Computed values

According to r2SCAN+rVV10, from the optical spectrum, Li2YSi2 (lithium yttrium silicide) (space group No. 139) has a Drude plasma energy ħω_p of 3.88 eV.
At the PBEsol, from the optical spectrum level, Ti4Zn2O (titanium zinc oxide) (space group No. 12) (wavelength: 555, thickness: 200) shows a Drude plasma energy ħω_p of 3.18 eV.